Simulation summary

Cr3N [P-6m2] / PBEsol+DMFT / calculated electronic band gap: 0.00 eV
MoVN [P3m1], on the lattice of TiVN / DFT-HSE06 / calculated electronic band gap: 0.00 eV
InGa2Al2P5 [Imm2] / DFT-HSE06 / calculated electronic band gap: 2.14 eV
InAl3Sb4 [Pmm2], -1.6% uniaxial strain along [100] / vdW-DF2 (remark: doubtful: the gap is so narrow that the bands may be crossed or inverted) / calculated electronic band gap: 0.03 eV